DFT results

| Formula | System | Functional | Remark | Isotropic 57Fe hyperfine parameter at the most spin-polarized atom in charge state 0 [MHz] |
|---|---|---|---|---|
| In-site Fe near the a-HfO2/a-In3GaZn2O8 interface | 0.7 Å from interface 2 in a-In3GaZn2O8, coordinated by 6 O | HSE06 | one site in one model; this method missed its lab check | -22.9 |